DFT results

1. PtAu3Bi6 (space group P21/c): r2SCAN+rVV10 occupation n_6p per Bi atom 3.2, occupied Bi 6p band center relative to the Fermi level -3.21 eV